Crystal  Space group  Case  Functional  Result
Na4LiI5  R-3m  neutral vacancy on the I sublattice (V(I)) (site 3 of 3), 30-atom cell  HSE06  calculated width of the largest electronic gap close to E_F 3.176 eV; calculated E_gap (HOMO-LUMO) 0.410 eV; total spin moment m_s of the cell 1 μ_B; maximum local spin moment 0.047 μ_B
Ti2Ta  P6/mmm  -  r2SCAN  density of electronic states g(E) within roughly 0.2 eV on either side of the Fermi level 1.224 states/eV per atom; mean Fermi velocity ⟨v_F⟩ 2.932 10⁵ m/s
monoclinic hafnium molybdate  C2/c  Zr on the Hf site (Zr(Hf)), 1 in 4  HISS  calculated width of the largest electronic gap close to E_F 5.245 eV; calculated E_gap (HOMO-LUMO) 5.245 eV
CoCuSn2  P-6m2  -  PBEsol  V/N 17 Å3/atom